Crystal, Space group, Theory, Remark, Relative energy E_rel (reference: I-4 ordering) [meV per atom]
ZnIn2S4 (indium zinc sulfide), Aem2, LDA, doubtful: it includes the strain energy of another functional's geometry, 11.04